First-principles data

Within TASK on r²SCAN+rVV10 geometries, a shorted capacitor of polar (Pca21) Hf0.5Zr0.5O2 (001) between Ti-ended TiN(111) electrodes (8 cation planes thick, ordered alloy, rock-salt TiN strained to fit the film, abrupt single-domain model, polarization counted from cubic fluorite, with Mo in place of the metal of the electrode's first plane at its top interface, polarized toward the top interface) (remark: the same calculation in HSE06 missed its lab check) is found to have an electron barrier Φe at the interface with negative bound polarization charge of 1.25 eV, an n-type Schottky barrier with polarisation pointing towards the interface of 2.31 eV, a hole barrier height for polarization directed away from the interface of 4.11 eV and a Φp (P pointing toward the interface) of 3.05 eV. A Zn atom (bonded to 5 O; 3.85 Å from the defect) at an O vacancy holding two H (charge +2; as one H on metal and a hydroxyl; the missing O was bonded to 2 In and 1 Ga; nearest metals In at 2.0 Å, In at 2.1 Å, Ga at 2.8 Å, Ga at 3.0 Å and Ga at 3.4 Å) in amorphous phase of In-Ga-Zn-O with 3:2:1 cation stoichiometry was studied in r²SCAN (remark: such values missed their lab check; a learned potential made the glass), where its ⁶⁷Zn C_Q equals 21.4 MHz and its EFG asymmetry parameter η equals 0.65.